When the In-Lu pair (In_Hf–Lu_Hf) in monoclinic HfO2 (total magnetization (μB): 0 for q = 0, 1 for q = -1) is calculated with DFT-r2SCAN (remark: one charge is never the lowest (negative U); one vibration describes it poorly; the host also self-traps holes; from an extrapolated curve; such barriers missed their lab check, and real ones can be far lower), the classical hole-capture energy barrier from the crossing of the configuration-coordinate curves, initial charge -1 is 0.58 eV and the non-radiative hole-capture barrier by Marcus theory, starting from charge state -1 is 0.58 eV.
We ran DFT-r2SCAN on interstitial Al (Al_i) in sapphire (Al2O3) (overall spin moment 0 μB when the defect charge is +1, 1 μB when it is 0, metastable arrangement when it is +1) (remark: a lower electronic state was found; from an extrapolated curve; such barriers missed their lab check, and real ones can be far lower) and found that its classical barrier for electron capture at charge state +1 (configuration-coordinate diagram) is 0.25 eV, its non-radiative electron-capture barrier by Marcus theory, starting from charge state +1 is 0.20 eV and its non-radiative hole-capture barrier by Marcus theory, starting from charge state 0 is 1.65 eV.
When a S-for-O substitution (S_O) in beta-Ga2O3 (3-fold Ga-coordinated O site, mean distance 1.91 Å, total magnetic moment 1 μB for q = +1 and 0 μB for q = 0) is calculated with DFT-HSE06 (remark: one charge is never the lowest (negative U); the host also self-traps holes; such barriers missed their lab check, and real ones can be far lower), the classical hole-capture energy barrier from the crossing of the configuration-coordinate curves, initial charge 0 is 0.01 eV and the non-radiative hole-capture barrier by Marcus theory, starting from charge state 0 is 0.00 eV.
When the S-vacancy pair (S_N–Va_Ga) in wurtzite GaN [P63mc] (total magnetization (μB): 2 for q = 0, 1 for q = -1) is calculated with HISS (remark: from an extrapolated curve; such barriers missed their lab check, and real ones can be far lower), the classical barrier for electron capture at charge state 0 (configuration-coordinate diagram) is 0.65 eV and the classical hole-capture energy barrier from the crossing of the configuration-coordinate curves, initial charge -1 is 0.70 eV.